DFT results

## yttrium arsenide (YAs) (Fm-3m), cell parameters taken from YSb
DFT (PBEsol) results
remark: without LO-TO splitting
highest-frequency Γ mode without LO–TO splitting: 116 cm⁻¹

## half-Heusler PtMgSb
DFT-LDA results
remark: without LO-TO splitting
highest-frequency Γ mode without LO–TO splitting: 244 cm⁻¹

## niobium antimonide (NbSb₂) (C2/m)
PET-OMAD-S (machine-learned potential) results
remark: without LO-TO splitting
highest-frequency Γ mode without LO–TO splitting: 238 cm⁻¹

## scandium aluminum arsenide (ScAlAs₂) (P3m1)
PET-MAD-S 1.6 (machine-learned potential) results
remark: without LO-TO splitting
highest-frequency Γ mode without LO–TO splitting: 335 cm⁻¹